Computed values

compound	symmetry	method	ΔH_f [eV atom⁻¹]
Sn2InNa	P212121	r²SCAN	-0.20
ScKS2	R-3m	GGA-PBE	-1.77
ReNbO4	I41md	r²SCAN	-2.22
MnGeTeO6	P42nm	r²SCAN	-1.50
SnMgFr2Te4	I-42m	r²SCAN+rVV10	-0.90
BeAl2SeS3	Ima2	GGA-PBE	-0.97
Pb2CdNa	P4/mmm	r²SCAN	-0.12
WVRbBr6	P3m1	r²SCAN+U+rVV10	-1.12